Calculated properties

At the PBEsol level, Hf2ZrC2Si in P3m1 shows a density of states within about 0.2 eV of the Fermi energy of 0.261 states/eV per atom. According to SevenNet-0 (machine-learned potential), InBN2 in P3m1 (remark: without LO-TO splitting) has a highest optical phonon frequency at Γ of 1066 1/cm. At the SevenNet-0+D3(BJ) (machine-learned potential) level, rhombohedral antimony triselenide shows a stiffness matrix element C44 of 16.28 GPa. At the r2SCAN+rVV10 level, CoRh in P-6m2 shows a density of states at the Fermi level of 0.743 states/eV per atom, a mean Fermi velocity ⟨vF⟩ of 4.685 10⁵ m/s, a DOS spin polarization near EF of -50.68 % and a max. atomic spin moment ms of 2.163 μ_B. At the PET-MAD-S 1.6 (machine-learned potential) level, B2NP in P3m1 (remark: without LO-TO splitting) shows a highest optical phonon frequency at Γ of 1001 1/cm. At the MACE-MPA-0 (machine-learned potential) level, SnCa3Se4 in Pmmm shows a B0 of 46 GPa. In experiments on unstrained InGaZnO4 (phase not stated), the band gap is 3.4 eV. According to r2SCAN, IGZO in R3m (+2% biaxial strain in the (0001) plane) has a calculated energy band gap of 1.75 eV. According to PBEsol, Al2InAs3 in P3m1 has a G_VRH of 34.34 GPa, an aggregate Young's modulus Y (VRH) of 87.79 GPa, a stiffness matrix element C11 of 118.1 GPa, a stiffness matrix element C12 of 42.89 GPa and a stiffness matrix element C13 of 35.97 GPa. According to r2SCAN, Ga3AsSb2 in Imm2 has a polycrystalline shear wave velocity of 2.625 km s⁻¹ and a θD from the mean sound velocity of 289.8 K. According to PBEsol+SOC, A15 OsMo3 has a density of states within about 0.2 eV of the Fermi energy of 1.072 states/eV per atom. At the rSCAN level, Ta2W2C3N in Fmm2 (-4.5% biaxial strain in the (001) plane) shows a calculated energy band gap of 0.00 eV. At the PBEsol level, MoW2Ta in P2/m shows a ΔHf of -0.09 eV atom⁻¹. According to r2SCAN+D3(BJ), AlB3N4 in C2/m has a calculated lowest direct band-gap energy E_dir of 3.476 eV. At the PBEsol level, RuSi in P63/mmc shows a density of states within about 0.2 eV of the Fermi energy of 0.534 states/eV per atom, a mean Fermi velocity ⟨vF⟩ of 2.383 10⁵ m/s and an energy relative to the P213 phase of 273.8 meV per atom. According to PBEsol, A-lanthana (+6.75% shear strain between [1-100] and [11-20]) has a softest optical mode frequency at q = 0 (negative if unstable) of 103.0 1/cm. According to PBEsol, dipotassium tungstate in C2/m (+1.6% biaxial strain in the (001) plane) has an average electron effective mass of 0.59 m0.